Computed values

* bismuth copper tin sulfide Bi2CuSnS5 [Cmc2_1, No. 36]: r2SCAN meta-GGA main component Vzz of the EFG tensor at Cu 2.30 ×10²¹ V/m², ηQ(Cu) 0.34, magnitude of e²qQ/h at the Cu site 12.3 MHz, highest Cu NQR frequency 6.25 MHz, main component Vzz of the EFG tensor at Sn 3.55 ×10²¹ V/m², ηQ(Sn) 0.40